{"formula": "Mn7Os2Ir2Ga", "sg": "I-4m2", "xc": "r²SCAN with spin-orbit coupling, self-consistent", "magnetic anisotropy constant K (r²SCAN, self-consistent) [MJ/m³]": 0.75, "MAE per magnetic atom (r2SCAN, self-consistent) [meV]": 0.106}
{"formula": "Mn2TaV3Sb2Te4", "sg": "#164", "xc": "r²SCAN with spin-orbit coupling, self-consistent", "magnetic anisotropy constant K (r²SCAN, self-consistent) [MJ/m³]": -1.91, "MAE per magnetic atom (r2SCAN, self-consistent) [meV]": -0.651}
{"formula": "CmSI", "sg": "#59", "xc": "r²SCAN with spin-orbit coupling, self-consistent", "magnetic anisotropy constant K (r²SCAN, self-consistent) [MJ/m³]": 1.38, "MAE per magnetic atom (r2SCAN, self-consistent) [meV]": 0.921}
{"formula": "Fe3Ni", "sg": "#123", "xc": "r²SCAN with spin-orbit coupling, self-consistent", "magnetic anisotropy constant K (r²SCAN, self-consistent) [MJ/m³]": -0.39, "MAE per magnetic atom (r2SCAN, self-consistent) [meV]": -0.028}
{"formula": "Y4Co19Ir", "sg": "Cmmm", "xc": "r²SCAN with spin-orbit coupling, self-consistent", "magnetic anisotropy constant K (r²SCAN, self-consistent) [MJ/m³]": 3.46, "MAE per magnetic atom (r2SCAN, self-consistent) [meV]": 0.382}
{"formula": "CsCr2OsO6", "sg": "#182", "xc": "r²SCAN with spin-orbit coupling, self-consistent", "magnetic anisotropy constant K (r²SCAN, self-consistent) [MJ/m³]": 13.73, "MAE per magnetic atom (r2SCAN, self-consistent) [meV]": 4.713}
{"formula": "rock-salt MnN", "xc": "r²SCAN with spin-orbit coupling, self-consistent", "magnetic anisotropy constant K (r²SCAN, self-consistent) [MJ/m³]": -1.00, "MAE per magnetic atom (r2SCAN, self-consistent) [meV]": -0.114}
{"formula": "anti-PbO-type CoSe", "xc": "r²SCAN with spin-orbit coupling, self-consistent", "magnetic anisotropy constant K (r²SCAN, self-consistent) [MJ/m³]": 1.12, "MAE per magnetic atom (r2SCAN, self-consistent) [meV]": 0.259}
{"formula": "FeCo2B", "sg": "#62", "xc": "r²SCAN with spin-orbit coupling, self-consistent", "magnetic anisotropy constant K (r²SCAN, self-consistent) [MJ/m³]": 0.59, "MAE per magnetic atom (r2SCAN, self-consistent) [meV]": 0.047}
{"formula": "PuNi3-type ThFe3", "sg": "R-3m", "xc": "r²SCAN with spin-orbit coupling, self-consistent", "magnetic anisotropy constant K (r²SCAN, self-consistent) [MJ/m³]": 1.57, "MAE per magnetic atom (r2SCAN, self-consistent) [meV]": 0.214}
{"formula": "CoCr4Te8", "sg": "#164", "xc": "r²SCAN with spin-orbit coupling, self-consistent", "magnetic anisotropy constant K (r²SCAN, self-consistent) [MJ/m³]": 0.41, "MAE per magnetic atom (r2SCAN, self-consistent) [meV]": 0.170}
{"formula": "WFe", "sg": "#221", "xc": "the calculation of magnetocrystalline anisotropy (cubic symmetry alone, to second order)", "magnetic anisotropy constant K (r²SCAN, self-consistent) [MJ/m³]": 0.00, "MAE per magnetic atom (r2SCAN, self-consistent) [meV]": 0.000, "self-consistent r2SCAN anisotropy field [T]": 0.0, "theoretical maximum BH product from self-consistent r2SCAN calculations [kJ/m³]": 0, "self-consistent r2SCAN magnetic hardness parameter": 0.00}